Relaxed structures from a DFT study of these cases:
- cleavage on the (100) plane of RuO2 (P42/mnm); rutile-type structure
- the (100) surface of RuO2 (P42/mnm); rutile-type structure, cut between atomic planes 0.50 Å apart, with O outermost on both sides

They can include metastable forms, forms that only their symmetry keeps from distorting, and reference structures, such as a clean host or a free molecule. Many lattices were held, and may come from another functional. Learned potentials proposed many of the starting structures, and made any amorphous part.

A slab (16 O and 8 Ru atoms), relaxed in r2SCAN with the first 6 atoms held:
24
Lattice="3.1078 0 0 0 4.4793 0 0 0 29.9" pbc="T T F"
O 0 1.368 12.969
Ru 1.554 2.24 13.841
O 0 3.112 14.713
O 1.554 0.872 15.208
Ru 0 0 16.08
O 1.554 3.607 16.952
O 1.554 0.607 6.16
Ru 0 0.064 7.111
O 1.554 3.562 7.953
O 0 1.362 8.478
Ru 1.554 2.228 9.351
O 0 3.112 10.22
O 1.554 0.876 10.731
Ru 0 0.006 11.604
O 1.554 3.606 12.468
O 0 1.367 17.453
Ru 1.554 2.246 18.317
O 0 3.115 19.19
O 1.554 0.873 19.701
Ru 0 4.468 20.57
O 1.554 3.601 21.443
O 0 1.323 21.968
Ru 1.554 2.304 22.81
O 0 2.846 23.762
